DFT results

| compound | space group | case | theory | result | observed |
|---|---|---|---|---|---|
| rhombohedral Lu₃InGaN₅ | R3m, rhombohedral | - | LDA | lowest zone-centre optic mode frequency (negative when imaginary) 51.94 cm⁻¹ | - |
| tetragonal KYTi₂O₆ | P4/mmm, tetragonal | - | MACE-MPA-0 (machine-learned potential) | lowest zone-centre optic mode frequency (negative when imaginary) -130.1 cm⁻¹ | - |
| monoclinic SbNbO₄ | P2₁/c, monoclinic | - | r2SCAN | lowest zone-centre optic mode frequency (negative when imaginary) 47.40 cm⁻¹; average high-frequency dielectric constant 5.222; n∞ (orientational average) 2.285 | SbNbO4 (stibiocolumbite, Pna21): refractive index = 2.4588 (at 589 nm, greatest principal value, natural mineral, may contain Ta) |
| monoclinic YSc₂N₃ | C2/m, monoclinic | under biaxial strain of +0.5% in the (001) plane | MACE-MPA-0+D3(BJ) (machine-learned potential) | lowest zone-centre optic mode frequency (negative when imaginary) 171.3 cm⁻¹ | - |
| tetragonal SnBiSbSe₄ | I4̄m2, tetragonal | - | PET-OMAD-S (machine-learned potential) | lowest zone-centre optic mode frequency (negative when imaginary) -63.54 cm⁻¹ | - |
| WMoO6 | P4mm | at 1.5 GPa | SevenNet-0 (machine-learned potential) | lowest zone-centre optic mode frequency (negative when imaginary) -60.79 cm⁻¹ | - |
| ordered MoTe₁.₅S₀.₅ | - | 2D sheet | PBEsol | lowest zone-centre optic mode frequency (negative when imaginary) 87.99 cm⁻¹ | - |
| cubic Li₂O (lithium oxide) | Pn3̄m, cubic | - | PBE | lowest zone-centre optic mode frequency (negative when imaginary) 30.64 cm⁻¹ | - |
| rhombohedral BaHfN₂ | R3m, rhombohedral | under biaxial strain of +2.4% in the (0001) plane | PBEsol | lowest zone-centre optic mode frequency (negative when imaginary) 74.50 cm⁻¹; average high-frequency dielectric constant 7.016 | - |
| trigonal La₃C₂I | P3̄m1, trigonal | - | PET-OMAD-S (machine-learned potential) | lowest zone-centre optic mode frequency (negative when imaginary) -85.49 cm⁻¹ | - |
| tetragonal Ag₃Cl₂Br | I4/mmm, tetragonal | - | GFN1-xTB (tight binding) | lowest zone-centre optic mode frequency (negative when imaginary) 12.21 cm⁻¹ | - |
| monoclinic PtPdSi₂ | P2₁, monoclinic | - | PET-OMat-S (machine-learned potential) | lowest zone-centre optic mode frequency (negative when imaginary) 44.38 cm⁻¹ | - |
| hexagonal Cr₄AlSnC₂ | P6̄m2, hexagonal | - | PET-OMat-S (machine-learned potential) | lowest zone-centre optic mode frequency (negative when imaginary) 74.73 cm⁻¹ | - |
| trigonal ordered Cd₀.₅Hg₀.₅S | P3m1, trigonal | +2.4% biaxial (101̄0) strain at constant perpendicular cell length | PET-MAD-S 1.6 (machine-learned potential) | lowest zone-centre optic mode frequency (negative when imaginary) 34.39 cm⁻¹ | - |
| tetragonal La₂AsF₂Cl | P4mm, tetragonal | - | r2SCAN | lowest zone-centre optic mode frequency (negative when imaginary) 71.29 cm⁻¹ | - |
| tetragonal ordered HgS₀.₅Te₀.₅ | P4̄m2, tetragonal | - | PET-OMat-S (machine-learned potential) | lowest zone-centre optic mode frequency (negative when imaginary) 18.85 cm⁻¹ | - |